Simulation summary

a complex of hydrogen with silicon-site aluminum close to where SiO₂ meets (001)-oriented Si (3.6 Å into the Si from interface 1) was studied in DFT-r2SCAN (remark: one site in one model; shallow levels aren't counted), where its stable charge across the gap of Si equals 0.00 e.